V_O–H complex near the a-HfO2/a-In2O3 interface, 1.3 Å from interface 1 on the amorphous In2O3 side by HISS (remark: one site in one model; one charge is only metastable; the glass itself may hold the carrier; the passivant doesn't stay bonded at the defect; its depth differs with its charge; the same calculation in HSE06 missed its lab check) → (+3/+1) charge transition level above the a-In2O3 VBM 3.36 eV